Simulation summary

We ran DFT-r2SCAN on SrCu4Ge2 (Cmmm, orthorhombic) and found that its mean Bader charge (Sr) is 1.38 e, its mean Bader charge (Cu) is -0.09 e and its mean Bader charge (Ge) is -0.51 e. When CaMg5(CO3)(PO4)3(OH) (P-1) is calculated with r2SCAN+rVV10, the mean Bader charge (Ca) is 1.66 e, the mean Bader charge (Mg) is 1.77 e, the mean Bader charge (H) is 0.60 e, the mean Bader charge (C) is 2.40 e, the mean Bader charge (P) is 3.88 e and the mean Bader charge (O) is -1.57 e.